Calculated properties

With r²SCAN on r²SCAN+rVV10 geometries, we obtain for the reaction Y-O + HBr → Y-Br + H-O of one molecule with one Y-O bond in Y2O3 (amorphous) (lowest among the bonds of this kind examined) (remark: the same calculation in r2SCAN+rVV10 missed its lab check on reaction energies; a learned potential made the glass; the search is unsure in glasses with a metal; the attacked bond doesn't fully break; includes a lasting rearrangement of the glass) a reaction energy (from the free gas and the empty glass, negative if favourable) of -1.25 eV.

Calculations on a Zn atom (with a share of the trapped electrons; neighbours O at 2.01, 2.03 and 2.06 Å; nearest metal Zn at 2.40 Å; 1.91 Å from the defect) at an O vacancy holding one H (charge -1; as H on metal; the missing O was bonded to 1 In and 3 Zn; nearest metals Zn at 1.9 Å, Zn at 2.1 Å, In at 2.3 Å, Zn at 2.4 Å and Zn at 2.8 Å) in amorphous indium zinc oxide with an atomic In:Zn ratio of 1:2 with LAK on r²SCAN geometries (remark: such values missed their lab check; a learned potential made the glass; it may ionize in a larger cell; metals trap two of the electrons, and in HSE06 such forms are almost never as stable as charge +1) yield a quadrupole coupling C_Q of ⁶⁷Zn of 15.9 MHz and a field-gradient asymmetry η of 0.85.